Calculated properties

a Td-MoTe2 contact to ZrS3 monolayer was studied in r²SCAN+rVV10 with HSE06 band edges (remark: this method failed a lab check: a barrier's change between two contacts, against spectra), where its n-type barrier height equals 0.255 eV and its p-type barrier height equals 1.769 eV.
TiAl(101) on Si2N2O(110) (sinoite structure) was studied in r²SCAN+rVV10 with HSE06 band edges, where its n-type barrier height equals 3.99 eV.
Within r²SCAN+rVV10 with HSE06 band edges, the Al (110)/Ca3SnO (110) contact (remark: this method failed a lab check: a barrier's change between two metals on one substrate) is found to have an n-type barrier height of 0.58 eV and a p-type barrier height of -0.34 eV.
ScP on AlGaN2(10-10) was studied in r²SCAN with HSE06 band edges (remark: this method failed its lab check), where its n-type barrier height equals 2.25 eV and its p-type barrier height equals 1.93 eV.
Within r²SCAN+rVV10 with HSE06 band edges, P-31c Ti6O(0001) on P42/nmc HfO2(001) (remark: this method failed a lab check: a barrier's change between two metals on one substrate) is found to have an n-type barrier height of 1.10 eV and a p-type barrier height of 5.21 eV.
the TaB (010)/Ba2NF (10-11) contact was studied in r²SCAN+rVV10 with HSE06 band edges (remark: this method failed a lab check: a barrier's change between two metals on one substrate), where its n-type barrier height equals -0.04 eV and its p-type barrier height equals 1.88 eV.
the Ag (001)/MgF2 (100) (rutile structure) interface was studied in r²SCAN+rVV10 with HSE06 band edges, where its n-type barrier height equals 2.24 eV.
the Nb3Ge/c-BN (110) metal-semiconductor junction was studied in r²SCAN with HSE06 band edges (remark: this method failed its lab check), where its n-type barrier height equals 2.82 eV and its p-type barrier height equals 2.97 eV.
Within r²SCAN+rVV10 with HSE06 band edges, the CuZn (110)/ZrO2 (210) (polar orthorhombic hafnia structure) interface is found to have an n-type barrier height of 1.91 eV.
a Pd (100) contact to PtTe2 monolayer was studied in r²SCAN+rVV10 with HSE06 band edges (remark: this method failed a lab check: a barrier's change between two contacts, against spectra), where its n-type barrier height equals 0.971 eV and its p-type barrier height equals -0.32 eV.
the TiSi2/InAlAs2 (110) metal-semiconductor junction was studied in r²SCAN with HSE06 band edges (remark: this method failed a lab check: a barrier's change between two contacts on one III–V crystal; this method failed a lab check: a barrier's change between two nitrides or other such compounds on Si or Ge), where its n-type barrier height equals 0.54 eV and its p-type barrier height equals 0.82 eV.
Within r²SCAN with HSE06 band edges, the Nb4N5/Si (001) metal-semiconductor junction (remark: this method failed its lab check) is found to have an n-type barrier height of 0.56 eV and a p-type barrier height of 0.56 eV.
the RhSi/Ge (001) metal-semiconductor junction was studied in r²SCAN with HSE06 band edges, where its n-type barrier height equals 0.64 eV and its p-type barrier height equals 0.02 eV.
ZrAg on α-Ga2O3(0001) was studied in r²SCAN with HSE06 band edges (remark: this method failed its lab check), where its n-type barrier height equals -0.19 eV and its p-type barrier height equals 4.82 eV.
the Er/CdTe (001) metal-semiconductor junction was studied in r²SCAN with HSE06 band edges (remark: this method failed a lab check: a barrier's change between two contacts on one III–V crystal; this method failed a lab check: a barrier's change between two nitrides or other such compounds on Si or Ge; 4f levels left out), where its n-type barrier height equals -0.27 eV and its p-type barrier height equals 1.52 eV.
the YAg (100)/PrOBr (001) contact was studied in r²SCAN+rVV10 with HSE06 band edges (remark: this method failed a lab check: a barrier's change between two metals on one substrate; 4f levels left out), where its n-type barrier height equals 0.97 eV and its p-type barrier height equals 4.41 eV.
the HgIn (11-20)/HoNiSb (110) contact was studied in r²SCAN+rVV10 with HSE06 band edges (remark: this method failed a lab check: a barrier's change between two metals on one substrate; 4f levels left out), where its n-type barrier height equals 0.22 eV and its p-type barrier height equals 0.19 eV.
the TiPt8/SiGe (001) metal-semiconductor junction was studied in r²SCAN with HSE06 band edges (remark: this method failed its lab check), where its n-type barrier height equals 0.92 eV and its p-type barrier height equals 0.11 eV.
Pt3Pb on ZnO(0001) was studied in r²SCAN with HSE06 band edges (remark: this method failed its lab check), where its n-type barrier height equals -0.11 eV and its p-type barrier height equals 2.61 eV.
Within r²SCAN+rVV10 with HSE06 band edges, the Nb2AlC (0001)/AlInP2 (112) [zincblende (110)] contact (remark: this method failed a lab check: a barrier's change between two metals on one substrate) is found to have an n-type barrier height of 0.62 eV and a p-type barrier height of 1.56 eV.
Within r²SCAN with HSE06 band edges, the YSe/In2AsP (110) metal-semiconductor junction (remark: this method failed its lab check) is found to have an n-type barrier height of -0.33 eV and a p-type barrier height of 1.08 eV.
Within r²SCAN+rVV10 with HSE06 band edges, the Ru (0001)/K2Se (111) contact (remark: this method failed a lab check: a barrier's change between two metals on one substrate) is found to have an n-type barrier height of -0.44 eV and a p-type barrier height of 3.41 eV.
the ScAl3 (111)/MgRh2O4 (111) contact was studied in r²SCAN+rVV10 with HSE06 band edges (remark: this method failed a lab check: a barrier's change between two metals on one substrate), where its n-type barrier height equals 0.26 eV and its p-type barrier height equals 2.86 eV.
a NiAl (110) contact to arsenene monolayer was studied in r²SCAN+rVV10 with HSE06 band edges (remark: the sheet didn't stay whole; this method failed a lab check: a barrier's change between two contacts, against spectra), where its n-type barrier height equals 0.682 eV and its p-type barrier height equals 1.423 eV.
the Ca (111)/YOF (0001) (rhombohedral oxyfluoride structure) interface was studied in r²SCAN+rVV10 with HSE06 band edges, where its n-type barrier height equals 1.23 eV.
the SrAg5 (10-10)/BaSb2O6 (11-20) contact was studied in r²SCAN+rVV10 with HSE06 band edges (remark: this method failed a lab check: a barrier's change between two metals on one substrate), where its n-type barrier height equals 1.42 eV and its p-type barrier height equals 3.44 eV.
a Tl (10-10) contact to SnSe monolayer was studied in r²SCAN+rVV10 with HSE06 band edges (remark: this method failed a lab check: a barrier's change between two contacts, against spectra), where its n-type barrier height equals 0.503 eV and its p-type barrier height equals 1.043 eV.
the MoC (11-20)/Ga7Te10 (01-12) contact was studied in r²SCAN+rVV10 with HSE06 band edges (remark: this method failed a lab check: a barrier's change between two metals on one substrate), where its n-type barrier height equals 0.76 eV and its p-type barrier height equals 0.73 eV.
Within r²SCAN+rVV10 with HSE06 band edges, the FeRh (110)/Sc2Te3 (001) contact (remark: this method failed a lab check: a barrier's change between two metals on one substrate) is found to have an n-type barrier height of 0.17 eV and a p-type barrier height of 0.16 eV.
the V5Si3 (110)/GdVO4 (100) contact was studied in r²SCAN+rVV10 with HSE06 band edges (remark: this method failed a lab check: a barrier's change between two metals on one substrate; 4f levels left out), where its n-type barrier height equals 0.41 eV and its p-type barrier height equals 4.05 eV.
Within r²SCAN with HSE06 band edges, the RhPb/Ge (001) metal-semiconductor junction (remark: this method failed its lab check) is found to have an n-type barrier height of 0.64 eV and a p-type barrier height of 0.02 eV.
the Hf5Si3 (10-10)/Dy2O3 (110) contact was studied in r²SCAN+rVV10 with HSE06 band edges (remark: this method failed a lab check: a barrier's change between two metals on one substrate; 4f levels left out), where its n-type barrier height equals 0.71 eV and its p-type barrier height equals 4.79 eV.